Calculated properties

[r²SCAN molecular dynamics] NH2- and NH-containing a-Si3N4 in a rearranged atomic configuration, one impact of a neutral 25 eV Cl atom, normal impact, in-plane distance from the aim point 1.12 Å for N (depth 4.2 Å) and 0.41 Å for Si (depth 5.2 Å), sample at 0 K, depths referenced to the topmost host atom, negative outward (remark: one trajectory, not a mean; a learned potential made the glass): depth coordinate of the projectile at time 524.3 fs = 3.19 Å